[r²SCAN] CuPd₆Nb in #123, neutral vacant Pd site (next to 4 Nb and 8 Pd), 32-atom cell, from the pure elements: defect formation energy = 1.65 eV
[HSE06] Ge5Si4C in R3m, (11-20) surface, 7.6 Å film: ionization potential (IP) = 4.88 eV
[r²SCAN] Ti2Ge in I4/mcm: length of lattice vector a = 6.183 angstrom, c-axis length = 5.066 angstrom
[r²SCAN] Sn₂OF₅ in #12, substitutional S impurity at the O site, 1 in 4: ΔE_sub = 3.12 eV
[SevenNet-0 (machine-learned potential)] CuAlTe2 in I-42d, Mo substituting for Cu, 1 in 8: ΔE_sub = 2.25 eV
[LDA] Au₂Rb₂SeTe (010) in #38, 14.0 Å film (remark: doubtful: the cells may differ in a second way, such as a distortion that only some of them made, so their differences needn't come from the stated change): theoretical smallest direct gap = 1.556 eV
[r²SCAN] Ta₂O₃ in #148: hole conductivity effective mass (directional harmonic mean) = 1.569 m₀
[PBEsol] Mo₃Ti (010) in #11, 8.8 Å film: near-Fermi-level density of states (DOS, window half-width ≈ 0.2 eV) = 0.860 states/eV per atom
[MACE-MPA-0 (machine-learned potential)] Ca₂AsH in #129: enthalpy of formation = -0.97 eV per atom
[MACE-MPA-0 (machine-learned potential)] TiAl5 in C2/m, (100) surface, 11.7 Å film: surface energy γ = 1.09 J/m2
[PBEsol] Sn₅Ge₄Si in #5, substitutional Pb impurity at the Sn site (site 4 of 5), 1 in 15 (remark: doubtful: it relaxed to a cell whose proportions differ from the given one's by over 8%): near-Fermi-level density of states (DOS, window half-width ≈ 0.4 eV) = 0.120 states/eV per atom
[r2SCAN+D4] AgC4N3 in Ima2, sheet, 1 layer: conduction band minimum below the vacuum level = 2.24 eV
[r²SCAN] La₂Mg₅Ca (100) in #139, 12.4 Å film: average nearest-neighbour interatomic distance = 3.218 angstrom, separation of the film's two opposite outermost atomic planes = 11.01 angstrom, closest atom–atom distance = 3.102 angstrom
[vdW-DF2] IrInO4 in P2/c: near-Fermi-level density of states (DOS, window half-width ≈ 0.4 eV) = 0.725 states/eV per atom
[r²SCAN] Ga3Al2N2Sb3 in Cm: length of lattice vector a = 12.43 angstrom, b-axis lattice constant = 3.886 angstrom, c-axis length = 9.620 angstrom, density ρ = 5.336 g cm⁻³, average nearest-neighbour interatomic distance = 2.232 angstrom, β angle of the conventional unit cell = 118.4 deg
[PBEsol] Cu₃VO₆ (100) in #36, 7.9 Å film (remark: doubtful): work function φ = 6.64 eV